First-principles data

Te solute at the Σ5(210)[001] STGB in fcc Ag, 1 solute atom per 0.75 nm²
functional: r²SCAN
remark: not checked against measurements
solute segregation energy at the fracture surface, lowest-energy site of both surfaces, relative to a substitutional site in bulk Ag (negative means attraction to the surface): -1.87 eV